Computed values

MoRu5Si4 (P4/mmm, no. 123)
functional: MS-B86bl
formation energy: -0.57 eV per atom

HoSeH (P-6m2, no. 187)
functional: PET-OMat-S (machine-learned potential)
remark: not the ground state
formation energy: -1.45 eV per atom

CuAl3P2S2 (P-4m2, no. 115)
functional: DFT (PBEsol)
formation energy: -0.69 eV per atom

HgZnSe2 (Cm, no. 8), Cm chemical order, 54% hetero-pairs
functional: PET-OMAD-S (machine-learned potential)
formation energy: -0.42 eV per atom

La3Ni2N3P2 (I4/mmm, no. 139)
functional: vdW-DF2
remark: doubtful: it includes the strain energy of another functional's geometry
formation energy: -1.24 eV per atom

In5BAs6 (Pm)
functional: DFT (PBEsol)
formation energy: -0.03 eV per atom

GeBiSbS4, isolated sheet
functional: DFT (PBEsol)
formation energy: -0.26 eV per atom

Hf2PdAs4 (P-4m2, no. 115)
functional: DFT (PBEsol)
formation energy: -0.73 eV per atom

Co2Pd2Ni (I4mm, no. 107)
functional: PET-OMat-S (machine-learned potential)
formation energy: 0.02 eV per atom

Nb4Pt5Pd (P4/mmm, no. 123)
functional: DFT (PBEsol)
formation energy: -0.59 eV per atom

Ba2CuO2F2 (I4/mmm, no. 139)
functional: SevenNet-l3i5 (machine-learned potential)
formation energy: -2.59 eV per atom

LuPo (P6_3/mmc, no. 194)
functional: DFT (PBEsol)
formation energy: -0.71 eV per atom

Ti3Ru (P4/mmm, no. 123)
functional: HSE06 hybrid DFT
remark: doubtful: it includes the strain energy of another functional's geometry
formation energy: -0.45 eV per atom

AgCuSe2 (P21/c)
functional: DFT (PBEsol)
formation energy: -0.06 eV per atom

TiZr6Bi (P3, no. 143)
functional: MACE-MPA-0 (machine-learned potential)
formation energy: -0.11 eV per atom

BaSrScSbO6 (R3, no. 146)
functional: DFT-LDA
remark: doubtful: it includes the strain energy of another functional's geometry
formation energy: -3.06 eV per atom

SrCd2Cl6 (C2/m, no. 12)
functional: vdW-DF3-opt1
remark: doubtful: it includes the strain energy of another functional's geometry
formation energy: -1.68 eV per atom

Cd4HgS5 (R-3m)
functional: vdW-DF
remark: doubtful: it includes the strain energy of another functional's geometry
formation energy: -0.58 eV per atom

YCo2B2 (Fddd, no. 70)
functional: r2SCAN meta-GGA
formation energy: -0.49 eV per atom

PbSnZn2Se4 (R3m, no. 160)
functional: DFT-LDA
formation energy: -0.43 eV per atom

RhPbS (P2_1/c, no. 14)
functional: DFT-LDA
formation energy: -0.51 eV per atom

SrAuZnAs2 (I-4m2, no. 119)
functional: PET-MAD-S 1.6 (machine-learned potential)
formation energy: -0.59 eV per atom

HfTa2Se4 (C2/m)
functional: BEEF-vdW
remark: doubtful: it includes the strain energy of another functional's geometry
formation energy: -0.79 eV per atom

TaPt2 (Fd-3m)
functional: BLYP
remark: doubtful: it includes the strain energy of another functional's geometry
formation energy: -0.15 eV per atom

NaGaSe2 (Ibam, no. 72)
functional: rev-vdW-DF2
formation energy: -0.84 eV per atom

Pd4AgAu2 (C2/c)
functional: SCAN+rVV10
remark: doubtful: it includes the strain energy of another functional's geometry
formation energy: -0.08 eV per atom

GaInO3 (P2/m, no. 10)
functional: DFT (PBEsol)
formation energy: -1.54 eV per atom

In4GaSb5 (R-3m, no. 166)
functional: DFT (PBEsol)
formation energy: 0.01 eV per atom

W2CoNiSi2 (R-3m)
functional: MACE-MPA-0 (machine-learned potential)
formation energy: 0.20 eV per atom

GeHfO3 (Pm-3m)
functional: MACE-MPA-0 (machine-learned potential)
formation energy: -2.30 eV per atom

NdNi4Sn (Cmmm)
functional: r2SCAN meta-GGA
remark: doubtful: it includes the strain energy of another functional's geometry
formation energy: -0.33 eV per atom

HoSH (P-6m2, no. 187)
functional: r2SCAN meta-GGA
formation energy: -1.61 eV per atom